Calculated properties

Compound; Space group; System; Method; Result
AlB4N3P2; R3m; -; r2SCAN; calculated lowest direct band-gap energy E_dir 1.505 eV
Pb2CdZnSe4; Pm; -; HSE06; calculated lowest direct band-gap energy E_dir 2.391 eV
NaCl-type lanthanum nitride; -; -; HSE06; calculated lowest direct band-gap energy E_dir 0.748 eV
CO2 (carbon dioxide); P4_2/mnm; -; DD-r²SCANH; calculated lowest direct band-gap energy E_dir 12.39 eV
Ag2SnSSe2; Cmc21; +3.38% shear strain between [010] and [100]; HSE06; "calculated lowest direct band-gap energy E_dir 0.952 eV; E_strain 1.176 meV/atom; shearing stress 0.408 GPa"
La4PdO7; C2/m; uniaxial strain ε = -4.5% along [100]; r²SCAN0; calculated lowest direct band-gap energy E_dir 3.336 eV
SrPb2SnTe3S; Pm; -; PBEsol; calculated lowest direct band-gap energy E_dir 0.663 eV
SbSe2; C2/m; +2% (001) biaxial strain; rVV10; calculated lowest direct band-gap energy E_dir 0.517 eV